| formula | system | method | remark | valence band maximum below the vacuum level [eV] |
|---|---|---|---|---|
| SnSe | 2D sheet | HSE06@PBE | - | 4.62 |
| PtTe2 | sheet, +2% biaxial strain in its plane | PBEsol | - | 4.92 |
| MoSe<sub>2</sub> | 2D sheet | HSEsol | - | 5.81 |
| Mo2SeS3 | sheet | HSE06@PBE | doubtful | 5.67 |
| GaTe | 2D sheet, +2.4% biaxial strain in its plane | HSE06@PBE | - | 5.57 |
| Hf<sub>2</sub>PtSnS<sub>8</sub> | 2D sheet | HSE06 | - | 6.83 |
| PtAsF | 2D sheet, +0.75% uniaxial strain in its plane, at right angles to a shortest lattice vector | HSE06 | doubtful | 6.81 |
| Bi2SSeTe | sheet, -0.75% biaxial strain in its plane | PBEsol | doubtful | 5.84 |
| TlGaS<sub>2</sub> | 2D sheet | r²SCAN | doubtful | 6.90 |
| ZrPI | 2D sheet | HSE06@PBE | doubtful | 6.78 |
| Sb<sub>2</sub>Te<sub>3</sub> | 2D sheet, -1% biaxial strain in its plane | r²SCAN | - | 4.83 |
| InSe | 2D sheet, +4% uniaxial strain along a shortest lattice vector, other dimensions held | rSCAN | - | 5.61 |
| WMoSe<sub>4</sub> | 2D sheet, +0.5% biaxial strain in its plane | PBEsol | - | 5.27 |
| Sb<sub>2</sub>S<sub>3</sub> | 2D sheet, +1% biaxial strain in its plane | HSE06 | - | 6.61 |
| Pt<sub>4</sub>Se<sub>3</sub>S<sub>3</sub>Te<sub>2</sub> | 2D sheet | LDA | doubtful | 5.12 |
| MoS<sub>2</sub> | 2D sheet, on the lattice of MoSe2 | HSE06@PBE | doubtful: the step to a band edge, which was taken from another method's bands, may not hold here | 5.88 |
| CrMoO<sub>6</sub> | 2D sheet, -1% biaxial strain in its plane | LDA+U | doubtful | 8.62 |
| AlCl3 | sheet | PW91 | - | 8.00 |
| WMoS4 | sheet | rev-vdW-DF2 | - | 6.01 |
| TiSnS4 | sheet, on the lattice of ZrSnS4 | HSE06 | - | 7.15 |
| MnBi<sub>2</sub>S<sub>4</sub> | 2D sheet | AM05 | - | 5.39 |
| GaS | 2D sheet, +2.4% biaxial strain in its plane | PBE | - | 6.11 |
| GeBi<sub>2</sub>Te<sub>4</sub> | 2D sheet, +3% biaxial strain in its plane | r²SCAN | - | 5.55 |
| CdI<sub>2</sub> | 2D sheet | HSE06 | - | 7.10 |